PBEsol+SOC predicts that the (10-11) corundum-type vanadium sesquioxide surface (slab thickness = 6.0 Å) has a net magnetic moment of 0.8 μB per atom.